With PBE+D3(BJ), we obtain for a two-dimensional crystal of SnSSe in P2/m (2 layers) a mean NN distance of 2.636 Å, a thickness between the outermost atoms of 9.210 Å and a mean layer spacing of 5.957 Å. With PBE, we obtain for an In_Sn center (site 2 of 2) in Sn₂SiGe₃ in P3m1 (1 in 8) a unit-cell parameter a of 4.229 Å, a lattice parameter c of 10.50 Å, an average distance from the impurity site to the 4 nearest atoms of 2.675 Å and a change in average atomic volume of -0.222 %. With SevenNet-0 (machine-learned potential), we obtain for HfTa₂C₃ in P3̄m1 a G_VRH of 131.2 GPa, a Hill Young's modulus E_H of 342.5 GPa, a stiffness matrix element C11 of 451.5 GPa, a stiffness matrix element C12 of 190.5 GPa, a stiffness matrix element C13 of 231.7 GPa and a stiffness matrix element C33 of 427.1 GPa. With r²SCAN, we obtain for the (112̄0) surface of caesium hexafluoroantimonate in R3̄ (11.3 Å film) an E_surf of 0.11 J m⁻². With WC, we obtain for a V_Cu× center in Ti₂CuAl in Pmmm (32-atom cell, from the pure elements) (remark: doubtful: it includes the strain energy of another functional's geometry) a formation energy of 2.20 eV. With PBE, we obtain for the (010) surface of ordered Ge₂.₅Si₁.₅C in Cm (5.5 Å film) a mean NN distance of 2.090 Å, a z_max − z_min of the slab's atomic positions of 4.902 Å and a minimum interatomic distance of 1.525 Å. Calculations on the (112̄0) surface of w-boron nitride (12.8 Å film) with PET-MAD-S 1.6 (machine-learned potential) yield an E_surf of 2.35 J m⁻². Calculations on the (100) surface of RuCoSi₂ in P2₁ (13.7 Å film) with PBEsol yield an E_surf of 2.69 J m⁻². Calculations on the (11-20) surface of GeSiCSn in R3m (11.2 Å film) with PBEsol yield a mean NN distance of 2.062 Å, a z_max − z_min of the slab's atomic positions of 10.54 Å and a minimum interatomic distance of 1.785 Å. With r2SCAN+SOC, we obtain for the (0001) surface of Ni₂In₃ in P3̄m1 (10.7 Å film) a WF of 4.22 eV. Calculations on the (11-20) surface of TaSiC2 in R3m (9.6 Å film) with RPBE yield a density of states within about 0.2 eV of the Fermi energy of 0.239 states/eV per atom. Calculations on the (100) surface of BAl₂As₂Sb in Imm2 (3.9 Å film) with LDA yield an electron affinity (EA) of 3.83 eV.